First-principles data

AlInPAs [I212121]
functional: PBEsol
E_form: -0.35 eV/atom

ordered AlSe0.5S0.5 [P-6m2], neutral S monovacancy (VS), calculated in a cell of 32 atoms
functional: HSE06
calculated largest Eg near the Fermi energy: 1.237 eV
calculated E_gap (HOMO-LUMO): 1.237 eV

rutile-type silica, (100) surface, 10.6 Å slab
functional: PBE
CBM depth below vacuum: 3.97 eV
expt.: SiO2 (phase not stated): electron affinity 0.9 eV

Ga5PAs2Sb2 [Imm2], (100) surface, 4.2 Å slab
functional: BLYP
calculated bandgap energy: 1.34 eV

TaNbC [P3m1], (11-20) surface, 4.7 Å film
functional: PET-MAD-S 1.6 (machine-learned potential)
γ_surf: 3.50 J m-2

Bi3SbS3Te3 [Cm]
functional: HSE06@PBE
calculated bandgap energy: 1.09 eV

alpha-alumina, (0001) surface, 4.3 Å slab
functional: PBEsol
calculated bandgap energy: 3.42 eV
expt.: bulk Al2O3 (α, R-3c): band gap 8.8 eV (300 K)

ordered AlP0.75As0.25 [Amm2]
functional: PBEsol
max. Γ phonon freq. (computed cell): 425.9 cm⁻¹

TaSnSe4 [P-3m1], Al substituting for Sn, 1 in 4
functional: LDA
density of states N(E) averaged over approximately EF ± 0.4 eV: 0.398 states/eV per atom

Cd2SnSiO6 [R3]
functional: r²SCAN+D3(BJ)
calculated bandgap energy: 1.21 eV

Cd2HgCl6 [C2/m], sheet, 2 layers thick
functional: PET-OMat-S+D3(BJ) (machine-learned potential)
energy of cleavage: 0.20 J m-2

alpha-titanium nitride bromide, sheet, 1 layer thick
functional: PBE+D3(BJ)
CBM depth below vacuum: 5.62 eV